Simulation summary

formula & symmetry & method & remark & result \\
\hline
MoSi$_{2}$O$_{6}$ & C2/c & Boltzmann equation in r2SCAN+U & without scattering by spins & ratio of κ$_{ph}$ along the most conductive direction to that along the least conductive (300 K, Boltzmann equation, r²SCAN+U) 1.87; lattice thermal conductivity along the least conductive direction at 300 K (BTE, r2SCAN+U) 3.43 W m-1 K-1; r2SCAN+U direction-averaged lattice thermal conductivity κ$_{L}$ at 300 K 4.73 W m-1 K-1 \\
alpha-Cu(IO$_{3}$)$_{2}$ & - & Boltzmann equation in r2SCAN+U & without scattering by spins & ratio of κ$_{ph}$ along the most conductive direction to that along the least conductive (300 K, Boltzmann equation, r²SCAN+U) 1.83; lattice thermal conductivity along the least conductive direction at 300 K (BTE, r2SCAN+U) 1.19 W m-1 K-1; orientation-averaged phonon thermal conductivity at T = 300 K from r²SCAN+U Boltzmann transport calculations 1.61 W m-1 K-1; r2SCAN+U direction-averaged lattice thermal conductivity κ$_{L}$ for 50 nm grains at 300 K 1.2 W m-1 K-1 \\
In$_{2}$V$_{2}$O$_{7}$ & C2/m & Boltzmann equation in r2SCAN+U & without scattering by spins & ratio of κ$_{ph}$ along the most conductive direction to that along the least conductive (300 K, Boltzmann equation, r²SCAN+U) 1.08; lattice thermal conductivity along the least conductive direction at 300 K (BTE, r2SCAN+U) 4.35 W m-1 K-1; orientation-averaged phonon thermal conductivity at T = 300 K from r²SCAN+U Boltzmann transport calculations 4.49 W m-1 K-1 \\
Ga$_{2}$VO$_{4}$ & Imma & Boltzmann equation in r2SCAN+U & without scattering by electrons or spins & ratio of κ$_{ph}$ along the most conductive direction to that along the least conductive (300 K, Boltzmann equation, r²SCAN+U) 1.12; lattice thermal conductivity along the least conductive direction at 300 K (r2SCAN+U) 22.9 W m-1 K-1; orientation-averaged phonon thermal conductivity at T = 300 K from r²SCAN+U Boltzmann transport calculations 23.83 W m-1 K-1 \\
Mn$_{5}$VO$_{8}$ & P-1 & Boltzmann equation in r2SCAN+U & without scattering by spins & ratio of κ$_{ph}$ along the most conductive direction to that along the least conductive (300 K, Boltzmann equation, r²SCAN+U) 1.18; lattice thermal conductivity along the least conductive direction at 300 K (BTE, r2SCAN+U) 3.44 W m-1 K-1; r2SCAN+U direction-averaged lattice thermal conductivity κ$_{L}$ at 300 K 3.80 W m-1 K-1 \\
Cs2LiMnO4 & Cmc21 & Boltzmann equation in r2SCAN+U & without scattering by spins & ratio of κ$_{ph}$ along the most conductive direction to that along the least conductive (300 K, Boltzmann equation, r²SCAN+U) 2.04; lattice thermal conductivity along the least conductive direction at 300 K (BTE, r2SCAN+U) 0.71 W m-1 K-1; r2SCAN+U direction-averaged lattice thermal conductivity κ$_{L}$ at 300 K 1.05 W m-1 K-1 \\
CaVO2 & R-3m & Boltzmann equation in r2SCAN+U & without scattering by spins & ratio of κ$_{ph}$ along the most conductive direction to that along the least conductive (300 K, Boltzmann equation, r²SCAN+U) 1.23; lattice thermal conductivity along the least conductive direction at 300 K (BTE, r2SCAN+U) 26.99 W m-1 K-1; orientation-averaged phonon thermal conductivity at T = 300 K from r²SCAN+U Boltzmann transport calculations 31.05 W m-1 K-1 \\
La$_{3}$FeO$_{6}$ & Cmc2$_{1}$ & Boltzmann equation in r2SCAN+U & without scattering by spins & ratio of κ$_{ph}$ along the most conductive direction to that along the least conductive (300 K, Boltzmann equation, r²SCAN+U) 1.58; lattice thermal conductivity along the least conductive direction at 300 K (BTE, r2SCAN+U) 2.50 W m-1 K-1; r2SCAN+U direction-averaged lattice thermal conductivity κ$_{L}$ at 300 K 3.13 W m-1 K-1 \\
FePO$_{4}$·H$_{2}$O & C2/c & Boltzmann equation in r2SCAN+U & without scattering by spins & ratio of κ$_{ph}$ along the most conductive direction to that along the least conductive (300 K, Boltzmann equation, r²SCAN+U) 1.65; lattice thermal conductivity along the least conductive direction at 300 K (BTE, r2SCAN+U) 4.17 W m-1 K-1; r2SCAN+U direction-averaged lattice thermal conductivity κ$_{L}$ at 300 K 5.81 W m-1 K-1 \\
FeTi$_{2}$O$_{2}$(PO$_{4}$)$_{2}$ & P2$_{1}$/c & Boltzmann equation in r2SCAN+U & without scattering by spins & ratio of κ$_{ph}$ along the most conductive direction to that along the least conductive (300 K, Boltzmann equation, r²SCAN+U) 1.52; lattice thermal conductivity along the least conductive direction at 300 K (BTE, r2SCAN+U) 2.89 W m-1 K-1; orientation-averaged phonon thermal conductivity at T = 300 K from r²SCAN+U Boltzmann transport calculations 3.70 W m-1 K-1; r2SCAN+U direction-averaged lattice thermal conductivity κ$_{L}$ for 20 nm grains at 300 K 2.31 W m-1 K-1 \\
GaMoO$_{3}$ & C2/c & Boltzmann equation in r2SCAN+U & without scattering by spins & ratio of κ$_{ph}$ along the most conductive direction to that along the least conductive (300 K, Boltzmann equation, r²SCAN+U) 1.48; lattice thermal conductivity along the least conductive direction at 300 K (BTE, r2SCAN+U) 11.83 W m-1 K-1; r2SCAN+U direction-averaged lattice thermal conductivity κ$_{L}$ at 300 K 14.5 W m-1 K-1 \\
Ca$_{3}$Mo$_{2}$O$_{7}$ & Cc & Boltzmann equation in r2SCAN+U & without scattering by spins & ratio of κ$_{ph}$ along the most conductive direction to that along the least conductive (300 K, Boltzmann equation, r²SCAN+U) 1.30; lattice thermal conductivity along the least conductive direction at 300 K (BTE, r2SCAN+U) 4.29 W m-1 K-1; r2SCAN+U direction-averaged lattice thermal conductivity κ$_{L}$ at 300 K 4.97 W m-1 K-1 \\
AgCrO$_{4}$ & P-1 & Boltzmann equation in r2SCAN+U & without scattering by spins & ratio of κ$_{ph}$ along the most conductive direction to that along the least conductive (300 K, Boltzmann equation, r²SCAN+U) 4.26; lattice thermal conductivity along the least conductive direction at 300 K (BTE, r2SCAN+U) 0.85 W m-1 K-1; r2SCAN+U direction-averaged lattice thermal conductivity κ$_{L}$ at 300 K 2.36 W m-1 K-1 \\
MnZrO$_{3}$ & R3c & Boltzmann equation in r2SCAN+U & without scattering by spins & ratio of κ$_{ph}$ along the most conductive direction to that along the least conductive (300 K, Boltzmann equation, r²SCAN+U) 1.10; lattice thermal conductivity along the least conductive direction at 300 K (BTE, r2SCAN+U) 6.93 W m-1 K-1; r2SCAN+U direction-averaged lattice thermal conductivity κ$_{L}$ at 300 K 7.17 W m-1 K-1 \\
Gd2TiO5 & Pnma & Boltzmann equation in r2SCAN+U & without scattering by spins & ratio of κ$_{ph}$ along the most conductive direction to that along the least conductive (300 K, Boltzmann equation, r²SCAN+U) 1.80; lattice thermal conductivity along the least conductive direction at 300 K (BTE, r2SCAN+U) 5.27 W m-1 K-1; r2SCAN+U direction-averaged lattice thermal conductivity κ$_{L}$ at 300 K 6.80 W m-1 K-1 \\
NiSn(BO3)2 & R-3 & Boltzmann equation in r2SCAN+U & without scattering by spins & ratio of κ$_{ph}$ along the most conductive direction to that along the least conductive (300 K, Boltzmann equation, r²SCAN+U) 1.25; lattice thermal conductivity along the least conductive direction at 300 K (BTE, r2SCAN+U) 14.62 W m-1 K-1; orientation-averaged phonon thermal conductivity at T = 300 K from r²SCAN+U Boltzmann transport calculations 17.10 W m-1 K-1; r2SCAN+U direction-averaged lattice thermal conductivity κ$_{L}$ for 50 nm grains at 300 K 7.5 W m-1 K-1 \\